First-principles data

Formula & Case & Theory & Remark & Log10 of the rate constant of crossing the barrier in s⁻¹ (400 °C) & Log10 of the rate constant of crossing the barrier in s⁻¹ (600 °C) & Log10 of the rate constant of crossing the barrier in s⁻¹ (800 °C) & Log10 of the rate constant of crossing the barrier in s⁻¹ (1000 °C) \\
\hline
H-covered Si(001)-2×1, with its top two layers of Ge & reaction H* + H* → H2(g) (recombinative desorption) at neighbouring atoms of two dimers in one row (Ge-H and Ge-H), 2.36 nm² supercell & transition-state theory on r2SCAN+rVV10 & this method missed its lab check on barriers & 2.0 & 4.9 & 6.7 & 8.0 \\